First-principles data

When Hf2Sn [I4/mmm] is calculated with N12, the DOS near E_F (about ±0.2 eV) is 0.495 states/eV per atom, the mean Fermi speed is 3.348 10⁵ m/s, the direction-averaged Drude plasma frequency is 2.773 eV, the ω_p (basal plane) is 2.325 eV, the c-axis unscreened plasma energy is 3.501 eV and the direction-averaged ρλ is 27.74 10⁻¹⁶ Ω m².

We ran HSE on CaAuC2 [Amm2] (using the CaNiC2 cell parameters) and found that its DOS near E_F (about ±0.2 eV) is 0.140 states/eV per atom.

When Ta2MoWC2 [P3m1] is calculated with HISS, the DOS near E_F (about ±0.2 eV) is 0.314 states/eV per atom.

When HfTiSe2Te2 [P3m1] ((0001) biaxial strain, ε = +2%) is calculated with r²SCAN, the DOS near E_F (about ±0.2 eV) is 0.234 states/eV per atom.

When NiCuZnAl [P4mm] (using the PdCuZnAl cell parameters) is calculated with HSE, the DOS near E_F (about ±0.2 eV) is 0.269 states/eV per atom and the mean Fermi speed is 10.56 10⁵ m/s.

When MgHf2Rh [P4mm] (under an applied pressure of 6 GPa) is calculated with r²SCAN, the DOS near E_F (about ±0.2 eV) is 0.406 states/eV per atom and the mean Fermi speed is 4.460 10⁵ m/s.

When Ni2P [Fm-3m] is calculated with r2SCAN+rVV10, the DOS near E_F (about ±0.2 eV) is 0.781 states/eV per atom, the mean Fermi speed is 4.664 10⁵ m/s, the direction-averaged Drude plasma frequency is 6.848 eV and the direction-averaged ρλ is 5.761 10⁻¹⁶ Ω m².

When Sn3Se4Te2 [P3m1] (under an applied pressure of 2 GPa) is calculated with r2SCAN+D3(BJ)-ATM+SOC, the DOS near E_F (about ±0.2 eV) is 0.163 states/eV per atom.

We ran HSEsol+SOC on AuCu2Sn [P3m1] and found that its DOS near E_F (about ±0.2 eV) is 0.286 states/eV per atom and its mean Fermi speed is 10.20 10⁵ m/s.

We ran LAK on Ti2N2Se [P-3m1] (using the Hf2N2Se cell parameters) and found that its DOS near E_F (about ±0.2 eV) is 0.185 states/eV per atom.

When platinum [Fm-3m] ((110) biaxial strain, ε = +0.5%) is calculated with r2SCAN+SOC, the DOS near E_F (about ±0.2 eV) is 1.586 states/eV per atom, the mean Fermi speed is 4.101 10⁵ m/s, the direction-averaged Drude plasma frequency is 7.557 eV, the direction-averaged ρλ is 4.361 10⁻¹⁶ Ω m², the E_strain is 0.622 meV/atom and the mean in-plane stress σ_∥ (positive = tensile) is 1.389 GPa. As measured, unstrained Pt (Fm-3m) has a plasma energy of 6.6 eV (300 K, infrared Drude fit).

When ScHf2N2 [Immm] (on the lattice of ScTi2N2) is calculated with rSCAN, the DOS near E_F (about ±0.2 eV) is 0.498 states/eV per atom.